DFT results

| compound | space group | system | theory | remark | result | experiment |
|---|---|---|---|---|---|---|
| F2 O1 Pb2 | P42/nmc | - | hybrid DFT (HSE06) | - | calculated least direct gap 4.16 eV; calculated band gap with spin-orbit coupling 3.85 eV; density 7.83 g/cm³; energy above competing phases -13 meV/atom | density = 8.16 g/cm³ (single crystal, measured density) |
| Y2Mo4O15 | P21/c | (100) surface | DFT (r2SCAN) | may be polar | surface energy 0.83 J/m² | - |
| barium platinum telluride Ba2PtTe | Fm-3m | elements: metals | DFT (r2SCAN) | - | energy of the cheapest swap of two unlike atoms -0.32 eV | - |
| niobium tungsten selenide Nb3WSe8 | P63/mmc | - | r²SCAN+rVV10 | - | barrier to sliding 2.15 meV/Å²; barrier to sliding, at the harder gap if there are two 2.15 meV/Å² | - |
| copper beryllium tin telluride Cu2BeSnTe4 | I-4 | - | hybrid DFT (HSE06) | - | calculated band gap 0.89 eV | - |
| (001)-oriented As1 Ge3 La2 Ni4 surface | P4mm | no spin | DFT (r2SCAN) | - | surface energy 1.23 J/m² | - |
| Ba2PtZn intermetallic | P63/mmc | - | vdW-DF-cx | - | formation energy -0.55 eV per atom | - |
| LiTa5Ru6 intermetallic | Immm | (101) surface plane | DFT (r2SCAN) | - | work function 3.95 eV | - |
| titanium chromium boride Ti2CrB2 | P4/mbm | - | DFT (r2SCAN) | - | net magnetic moment 0.00 μB per atom | - |
| beryllium cobalt oxide Be31CoO32 | Fmm2 | - | r²SCAN0 | - | formation energy -2.96 eV per atom | - |
| calcium silver germanide CaAgGe | C2/m | - | DFT (r2SCAN) | - | volume 21.7 Å³ per atom | - |
| P1 Si2 Sr5 | I4/mcm | - | DFT (r2SCAN) | - | density 3.53 g/cm³; energy above competing phases 31 meV/atom; cohesive energy 3.40 eV/atom; states at Fermi level 0.03 per eV per atom | - |
| Li3La4Bi8 intermetallic | P-4m2 | (001) surface plane | r²SCAN+rVV10 | - | surface energy 0.67 J/m² | - |
| niobium telluride Nb3Te2 | I4/mmm | - | vdW-DF-cx | - | net magnetic moment 0.00 μB per atom | - |
| CoRu5Al6 intermetallic | Cmmm | - | DFT (r2SCAN) | - | net magnetic moment 0.00 μB per atom | - |
| Mg15Zn intermetallic | P-6m2 | - | DFT (r2SCAN) | - | formation energy 0.00 eV per atom | - |
| åkermanite-type Ba2MnGe2O7 | - | - | DFT (r2SCAN) | - | largest atomic moment 4.01 μB; magnetisation 0.00 T; lead of parallel spins over the best other order -4 meV per magnetic atom | - |
| LiCo2Ga intermetallic | Fm-3m | no spin | DFT (r2SCAN) | - | density 7.40 g/cm³; cohesive energy 3.35 eV/atom; states at Fermi level 1.253 per eV per atom | - |
| hafnium titanium nitride Hf5TiN5 | C2/m | (20-1) surface plane | DFT (r2SCAN) | - | surface energy 1.67 J/m² | - |
| ordered inverse spinel Zn2SnO4 | P4122 | - | DFT (r2SCAN) | - | formation energy -1.73 eV per atom | - |
| calcium titanium oxide CaTi2O5 | Pmmn | (111) surface plane | DFT (r2SCAN) | - | surface energy 0.96 J/m² | - |
| Zr2CdSn3 | Pmma | no spin | DFT (r2SCAN) | - | formation energy -0.38 eV per atom | - |
| barium tin sulfide BaSn3S4 | Pm | - | a learned potential, on slabs that it relaxed and DFT didn't | - | mean surface energy of the equilibrium shape, from slabs that a learned potential relaxed and DFT didn't 0.522 J/m²; share of the equilibrium shape on its main form of face, from slabs that a learned potential relaxed and DFT didn't 28 %; flatness of the equilibrium shape, from slabs that a learned potential relaxed and DFT didn't 1; elongation of the equilibrium shape, from slabs that a learned potential relaxed and DFT didn't 1.28; sphericity of the equilibrium shape, from slabs that a learned potential relaxed and DFT didn't 0.93 | - |
| Cd2 Fe1 O6 Sb1 | R3 | - | r²SCAN+U | - | volume 12.4 Å³ per atom | - |